Calculated properties

When Cl in an interstitial position in columbium carbide (NbC) in Fm-3m (other low-energy position, Cl in place of a host C pushed off-site, Cl neighbors Nb ×6 and C ×13, Cl offset 0.10 Å from the nearest regular C lattice site) is calculated with RPBE on rescaled r2SCAN geometries (remark: not checked against measurements; the small cell strains the interstitial, raising its energy), the relative energy (above r2SCAN's most stable site, which has Cl next to 6 Nb and 6 C, host C displaced off the lattice sites; without zero-point energy) is 0.08 eV. When interstitial Br in Cu in Fm-3m (another low site, Br takes a site of Cu and pushes that atom out, Br next to 9 Cu, host Cu displaced off the lattice sites, 0.53 Å from the nearest ideal Cu site) is calculated with r2SCAN (remark: not checked against measurements; the small cell strains the interstitial, raising its energy), the relative energy (above r2SCAN's most stable site, which has Br next to 6 Cu, host Cu displaced off the lattice sites; without zero-point energy) is 0.08 eV.